First-principles data

| compound | symmetry | case | theory | remark | result |
|---|---|---|---|---|---|
| c-Si | - | interstitial Pt, spin-1/2 defect with charge +1, near-C_2h configuration | HSE06 | probably depends on the cell's size | total spin population on the Pt atoms 0.08 electrons; total spin population on the Si atoms 0.92 electrons |
| polar orthorhombic (Pca21) ZrO2 with Ba on 3.12% of the cation sites and compensating vacancies on 1.56% of the O sites | - | stress-free, one quasi-random Zr31BaO63 cell | HSE06 | not checked against measurements | a-axis lattice constant 5.289 Å; b lattice parameter 5.062 Å; unit-cell dimension along the c axis 5.111 Å |
| (10-10) LaCl3 | - | reaction LaH2* + Cl* + H2(g) → LaH3* + HCl(g) at a top La atom (originally bonded to 8 Cl), surface unit cell of 1.96 nm² | ωB97M-V//r2SCAN+rVV10 | not checked against measurements | ΔE of ligand uptake 2.23 eV |
| the aqueous cleavage of the In-As bond of In(OH)2(H2O)-AsH2 (a cluster model of InAs) by acetic acid | - | 3 further explicit waters, etchant at 1 mol/L, a path on which the metal first binds the new group | B3LYP-D4/C-PCM | this method missed its lab check; the metal has fewer neighbors than in many solids, so may react far more easily than its film; the metal may hold too few waters; ωB97M-V's barriers on metals are below measured ones | Gibbs energy change at 25 °C on going from the structure at the foot of the ωB97M-V barrier to the one at its top 91.3 kJ/mol |
| HfO2 (amorphous) on WS2 (monolayer) | - | O atom (bonded to 3 Hf at 2.15 to 2.31 Å; 0.0 Å from the defect's centre; 2.0 Å into the amorphous HfO2 from the interface) at an O dangling bond (backed by three Hf) (charge -1; 2.0 Å into the amorphous HfO2 from the interface) in a stack | r2SCAN ΔSCF on HSE06+D3(BJ) geometries | atoms' shifts narrowly missed their lab check; one small model of the interface | ΔE_B(O 1s) referenced to the average line position inside the a-HfO2 layer without the defect -0.67 eV |
| gas-phase ligand-exchange reaction SiH2I2 + AlH3 → SiH3I + AlH2I | - | - | PW6B95-D3(BJ)//ωB97X-D3(BJ) | not checked against measurements | Δ‡H at 298 K (singlet PES, referenced to separated reactants) -11.9 kJ/mol |
| Y3AlC | Pm-3m | r2SCAN structure | PBEsol + Boltzmann transport with a constant mean free path | the same calculation in r2SCAN missed its lab check; its Fermi surface is small, so slight doping could change this greatly | apparent Hall density at T = 295 K based on the magnitude of the average R_H 0.0726 ×10²² cm⁻³; Hall mobility at 295 K normalized to a 1 nm mean free path 4.07 cm2/V·s |
| Ru(C2H5)(CO)* fragmentation step giving Ru(C2H5)* + CO* on an Ru(10-11) slab | - | - | optB88-vdW//rev-vdW-DF2 | this method puts whole depositions too far uphill | energy change of the surface reaction, each species adsorbed on its own -0.36 eV |
| Σ39 (111) twist grain boundary in fcc Ir | - | - | r²SCAN | not checked against measurements | work of separation relative to the crystal's relaxed free surfaces 4.14 J m-2; bulk work of separation W_sep for the same planes as the GB 5.06 J m-2 |
| the gas-phase abstraction Ni(tmeda)Cl2 + H → Ni(CH3N(CH2)CH2CH2N(CH3)CH3)Cl2 + H2 | - | tmeda: tetramethylethylenediamine | PW6B95-D3(BJ)//ωB97X-D3(BJ) | the same calculation in ωB97M-V missed its lab check on transition metals' reaction enthalpies; spin-contaminated | enthalpy of reaction at 298 K -96.0 kJ/mol |
| elementary step CF3C(O)CC(O)O* + * → CF3C(O)CCO* + O* on Cu(111) | - | - | rev-vdW-DF2 | not checked against measurements | energy change of the surface reaction, each species adsorbed on its own 0.22 eV |
| Si–N bond cleavage in Si(OH)3-NHSi(CH3)3 (a cluster model of SiCN) by H3PO4 in aqueous solution | - | 3 additional explicit water molecules, 1 M etchant, associative mechanism | PBE0-D3(BJ)/SMD//B3LYP-D4 | this method missed its lab check; ωB97M-V's Si-N barriers are far below those from measured etch rates | maximum Gibbs energy rise from the reactants or any minimum to a later transition state at 25 °C 21.6 kJ/mol; decadic logarithm of the Eyring–Polanyi rate per bond in s⁻¹ at 25 °C with etchant at 1 mol dm⁻³ 9.0 |
| MoCl5 on (1×1)-H/Co(0001), H at fcc sites | - | not dissociated, surface concentration 1.19E14 cm-2 | r2SCAN+rVV10 | not checked against measurements; partly dissociated, with a bond stretched by over 18% | adsorption energy, defined as E(adsorbate/surface) − E(surface) − E(free adsorbate) -0.93 eV |
| unsupported (110) nanosheet comprising 8 cationic layers of m-HfO2 (P21/c) | - | 5 H2O(ads) per side per cell, cell area 38 Å² | PBEsol on r2SCAN+rVV10 geometries | not checked against measurements | energy above the monoclinic bulk (space group P21/c), with H2O referenced to the free molecule at 0 K -278.5 meV per cation |
| adsorbed CHOH on W(110) | - | - | optB88-vdW//rev-vdW-DF2 | the same calculation in rev-vdW-DF2 missed its lab check; some starts fell apart, so it may be short-lived | formation energy w.r.t. CH4(g) + H2O(g) + H2(g) 0.85 eV |
| wurtzite AlN with Sc on 41.7% of the cation sites, with the dopants confined to every second basal plane | - | stress-free, Al28Sc20N48 cell, lowest unconstrained path found for polarization reversal in 48 formula units | r2SCAN+rVV10 | not checked against measurements | ferroelectric switching barrier 71.6 meV per formula unit |